| compound | symmetry | case | functional | remark | result |
|---|---|---|---|---|---|
| RbCrSe$_2$ | #166 | in the unit cell of CsCrSe$_2$ | PBEsol+SOC | - | highest spin magnetic moment among all atomic sites 3.026 μB; max. abs. orbital moment on a single atom 0.002 μB |
| Al$_4$NAs$_3$ | #38 | 8 GPa | LDA | - | calculated electronic band gap 0.00 eV |
| NpSn$_3$ | #221 | +4.5% (001) biaxial strain | PBEsol+SOC | - | total magnetic moment per atom 0.00 μB/atom |
| Mg7ZnO8 | R-3m | - | r2SCAN | - | heat of formation -2.86 eV per atom |
| Fe$_2$P$_2$O$_7$ | #12 | uniaxial strain ε = -0.5% along [010] | PBEsol | doubtful: the gap is so narrow that the bands may be inverted | direction-averaged hole mass m$_h$ (harmonic mean) 5.190 m_e |
| Sc2PAs | P63/mmc | - | TM | - | volume 19.6 Å3/atom |
| Mg2ZnHgSSe3 | Pm | at 1 GPa | LMBJ | - | direction-averaged hole mass m$_h$ (harmonic mean) 0.496 m_e |
| ZrTiIr4Cu2 | P4/mmm | +1% biaxial strain in the (100) plane | MACE-MPA-0 (machine-learned potential) | - | E$_{strain}$ 3.129 meV per atom; ⟨σ$_∥$⟩ (tension positive) 3.338 GPa |
| NiGe$_2$F$_6$ | #12 | - | revPBE0 | - | highest spin magnetic moment among all atomic sites 1.806 μB |
| B2 RhAl | - | +2% (110) biaxial strain | HSEsol | - | average DOS within approximately ±0.2 eV of the Fermi level 0.191 states/eV per atom; average band velocity magnitude at E$_F$ 7.600 10⁵ m/s |
| NiAu$_5$ | #10 | - | BEEF-vdW | - | average DOS within approximately ±0.2 eV of the Fermi level 0.442 states/eV per atom |
| Zr$_4$SiN$_5$ | #166 | - | BEEF-vdW | - | volume 11.4 Å3/atom |
| C$_2$H$_6$Mg | #14 | - | G0W0+BSE | - | BSE refractive index at 589 nm 1.889 |
| MoPd7 | I4/mmm | - | PET-MAD-S 1.6 (machine-learned potential) | - | heat of formation -0.07 eV per atom |
| Sr$_2$IrRhZn$_4$ | #38 | - | r2SCAN | - | heat of formation -0.38 eV per atom |
| InAl5P6 | C222 | -2.25% biaxial strain in the (001) plane, other dimensions held | PBEsol | - | effective mass of electrons 0.33 m_e |
| Cs4Cu2PBi | Amm2 | - | MACE-MPA-0 (machine-learned potential) | - | bulk modulus 15 GPa |
| IrPd$_7$ | #225 | - | mBEEF | - | volume 14.5 Å3/atom |
| LaScOSe$_2$ | #129 | - | MACE-MPA-0 (machine-learned potential) | without LO-TO splitting | highest-frequency Γ mode without LO–TO splitting 512 cm^-1 |
| Ga3AlTeSe3 | P3m1 | - | PET-OMAD-S+D3(BJ) (machine-learned potential) | - | heat of formation -0.44 eV per atom |
| BaLi4P2 | Cmmm | - | r2SCAN+D3(BJ) | - | volume 20.4 Å3/atom |
| Pt$_5$FeZn$_4$ | #123 | - | PET-OMat-S (machine-learned potential) | - | C44 80.00 GPa; Poisson's ratio (Voigt–Reuss–Hill average) 0.334; speed of sound (longitudinal, polycrystalline) 4.227 km s⁻¹; speed of sound (shear waves, polycrystal) 2.110 km s⁻¹; Θ$_D$ (elastic) 289.0 K |
| Fe$_3$Co$_2$PdNi$_6$ | #25 | - | MACE-MPA-0 (machine-learned potential) | - | bulk modulus 195 GPa |
| Al$_8$As$_3$Sb$_5$ | #160 | - | MACE-MPA-0 (machine-learned potential) | - | heat of formation -0.25 eV per atom |
| HfNb$_2$WO$_{10}$ | #75 | 10 GPa | AM05 | doubtful | direction-averaged hole mass m$_h$ (harmonic mean) 0.575 m_e |
| ScAu$_2$O$_4$ | #88 | - | MACE-MPA-0 (machine-learned potential) | - | G$_{VRH}$ 41.32 GPa; Hill-averaged Young's modulus 112.4 GPa; C11 220.4 GPa; C12 114.3 GPa; C13 89.10 GPa; C33 192.6 GPa |
| CaMgLa2O5 | Immm | - | PBEsol | - | volume 14.5 Å3/atom |
| CuGeF$_4$ | #15 | 3 GPa | PBEsol | - | total magnetic moment per atom 0.17 μB/atom |
| MnZnCd2In3 | C2/m | - | r2SCAN+rVV10 | - | spin polarization ratio near the Fermi energy -10.09 %; highest spin magnetic moment among all atomic sites 4.063 μB |
| BeCd$_5$Te$_6$ | #156 | +2.4% (11$\bar{2}$0) biaxial strain | PET-MAD-S 1.6 (machine-learned potential) | - | volume 33.9 Å3/atom |
| Ca$_2$PdH$_4$ | #139 | - | PET-MAD-S 1.6 (machine-learned potential) | - | C44 23.14 GPa; Poisson's ratio (Voigt–Reuss–Hill average) 0.239; speed of sound (longitudinal, polycrystalline) 4.853 km s⁻¹; speed of sound (shear waves, polycrystal) 2.843 km s⁻¹; Θ$_D$ (elastic) 405.7 K |
| Hf$_6$N$_6$TeS$_2$ | #162 | - | r2SCAN | doubtful | direction-averaged hole mass m$_h$ (harmonic mean) 0.432 m_e |